Compound  Space group  Functional  Remark  Mixing energy relative to Co3Ge4 and Co3Si4 in the C2/m structure [meV/atom]
Co3GeSi3  Cm, monoclinic  SevenNet-0 (machine-learned potential)  doubtful: the cell and its end members may not have kept one structure  -15.42